According to r2SCAN, ZrAuIn (P-62m, #189) has a shear modulus of 43 GPa and a Young's modulus of 115 GPa.
According to r2SCAN, W5Ge3 (I4/mcm, #140) has a shear modulus of 97 GPa and a Young's modulus of 259 GPa.
At the r2SCAN level, DyTiSbO6 (P312, #149) shows a shear modulus of 77 GPa and a Young's modulus of 201 GPa.
At the r2SCAN+rVV10 level, TiO(SO4) (C2/c, #15) shows a shear modulus of 50 GPa and a Young's modulus of 124 GPa.
According to r2SCAN, Hf2Ga (I4/mcm, #140) has a shear modulus of 73 GPa and a Young's modulus of 183 GPa.
At the r2SCAN level, NaBaY(BO3)2 (R-3, #148) shows a shear modulus of 23 GPa and a Young's modulus of 62 GPa.
At the r2SCAN level, Nb3Mo3SnSi (R3) shows a shear modulus of 111 GPa and a Young's modulus of 285 GPa.
At the r2SCAN level, CaZn2P2 (P-3m1, #164) shows a shear modulus of 51 GPa and a Young's modulus of 124 GPa.